Computed values

[r²SCAN+D3(BJ)] ClNZn2 (P3m1), nanosheet, 4-layer (remark: doubtful): WF = 2.84 eV
[PET-MAD-S 1.6 (machine-learned potential)] Si4GeC3 (Cm): formation enthalpy = 0.15 eV atom⁻¹